Computed values

We ran rSCAN on Ca2AgCuAs2 (space group P-6m2) (on the lattice of Sr2AgCuAs2) and found that its electronic DOS in a window of about ±0.2 eV centered on the Fermi energy is 0.027 states/eV per atom.
When MgAg2Zn3 (space group P6/mmm, hexagonal) is calculated with rev-vdW-DF2, the electronic DOS in a window of about ±0.2 eV centered on the Fermi energy is 0.302 states/eV per atom.